## pristine Ir(111), MoO2Cl2 adsorbed on a full inhibitor layer of aniline (bound by aniline → aniline*; 1.3 per nm²), less one molecule per cell,, cell footprint 1.59 nm²
r2SCAN+rVV10 results
remark: a better pose may have been missed
closest O···Ir contact, O of the molecule to Ir of the surface: 2.06 Å
closest Cl···Ir contact, Cl of the molecule to Ir of the surface: 2.40 Å
closest Mo···Ir contact, Mo of the molecule to Ir of the surface: 2.45 Å
z(Mo, precursor) − z(top heavy atom, undisturbed layer): 0.1 Å
net Bader charge of the adsorbed molecule: -0.62 e